Computed values

| formula | space group | case | theory | remark | result |
|---|---|---|---|---|---|
| Sc₂GaAl₂N₅ | Imm2, #44 | - | PET-OMat-S (machine-learned potential) | - | heat of formation -1.29 eV atom⁻¹ |
| In3GaSe3S | Pm | - | PET-OMat-S+D3(BJ) (machine-learned potential) | - | incompressibility 27 GPa |
| SnGeSi | Cm | (010) surface, 4.2 Å film, hydrogen-capped | HSEsol | - | calculated bandgap energy 2.56 eV |
| demicheleite-(Br) (BiSBr) | - | neutral sulfur-on-bromine antisite defect (SBr), 24-atom cell | DFT (LDA) | - | total spin magnetic moment of the cell 1 μB; largest local spin magnetic moment μ_spin 0.345 μB |
| HfSSe | Cm, #8 | sheet, 1 layer | GLLB-SC | - | calculated smallest direct gap 1.942 eV |
| AlFe | Pm-3m | (110) surface, 4.0 Å film | DFT-PBE | - | magnetic moment 1.03 μB per atom |
| La₂Zn₆Sn₂Ge | Amm2, #38 | - | LAK | doubtful: it includes the strain energy of another functional's geometry | heat of formation -0.38 eV atom⁻¹ |
| MgZnO2 | P3m1 | - | DFT-PBE | - | unit cell dimension a 3.298 angstrom; lattice parameter c 5.202 angstrom; mass density 4.125 g/cm^3; nearest-neighbor distance averaged over all atoms 1.995 angstrom; minimum interatomic distance 1.984 angstrom |